Calculated properties

oxygen at the asymmetric Σ9 (111)/(1̄1̄5)[11̄0] tilt boundary in face-centered cubic copper, one solute atom per 1.00 nm² / DFT (PBEsol) (remark: the same calculation in r2SCAN missed its lab check) / segregation energy from interstitial solution in bulk copper to the energetically most favourable site (negative if bound) -0.85 eV
H at the Cu(111)/TaN(0001) coincidence interface with N-terminated WC-type TaN, most stable interstitial site, one solute atom per 0.66 nm², matched at 4:3 surface cells, rotated by 30°, TaN strained by -0.6% and -0.6% / r2SCAN meta-GGA (remark: not checked against measurements; an idealized interface, with no sites tried inside the TaN) / energy of the segregated solute minus that of the solute on an interstitial site in bulk Cu 0.06 eV